Simulation summary

NaSrVF6 [P312] by HSE → calculated electronic band gap 3.7 eV
Na2CaEuF8 [I-4m2] by HSE → calculated electronic band gap 0.6 eV
TbPdBi [F$\bar{4}$3m] by HSE (remark: 4f levels left out) → calculated electronic band gap 0.3 eV
ScCoIrAl [F-43m] by HSE → calculated electronic band gap 0.0 eV
BaCuPuO5 [C2/c] by r2SCAN+U → calculated electronic band gap 0.7 eV
Lu$_2$Zr$_2$O$_7$ [C2/m] by GW (G0W0 from r2SCAN) → calculated electronic band gap 6.3 eV
CsAgCdTe$_2$ [I$\bar{4}$m2] by HSE → calculated electronic band gap 1.9 eV
AcIn(PO4)2 [P-3] by HSE → calculated electronic band gap 6.3 eV
Zr$_6$ZnN [P$\bar{1}$] by r²SCAN → calculated electronic band gap 0.0 eV
Sr$_2$MnMoO$_6$ [I4/m] by HSE → calculated electronic band gap 1.8 eV
Ca$_3$Ir$_2$Cu$_2$Si$_4$ [Immm] by r²SCAN → calculated electronic band gap 0.0 eV
Cu3TiTe3Se [R3m] by r2SCAN+rVV10 → calculated electronic band gap 0.0 eV
ZrTi$_2$Te$_6$ [P$\bar{3}$1m] by HSE → calculated electronic band gap 0.0 eV
LaCo$_3$O$_6$ [C2/m] by HSE → calculated electronic band gap 4.1 eV
AgTaO$_2$F$_2$ [P2$_1$/m] by HSE → calculated electronic band gap 4.3 eV
ScInSn [Cmcm] by HSE → calculated electronic band gap 0.0 eV
Co$_3$Ir [Pmmm] by HSE → calculated electronic band gap 0.0 eV
MgV3O6 [P1] by HSE → calculated electronic band gap 1.7 eV
KTlReF6 [P-31c] by r²SCAN → calculated electronic band gap 2.3 eV
Ca$_2$PuTe$_3$ [Immm] by HSE → calculated electronic band gap 0.0 eV
K$_2$B$_4$O$_5$(OH)$_4$·H$_2$O [P$\bar{1}$] by HSE → calculated electronic band gap 7.1 eV
CaV4O9 [P4/n] by HSE → calculated electronic band gap 4.0 eV
FeSO4·2H2O [Pccn] by HSE → calculated electronic band gap 4.3 eV
Na2TbDyTe4 [P2/m] by HSE (remark: 4f levels left out) → calculated electronic band gap 1.8 eV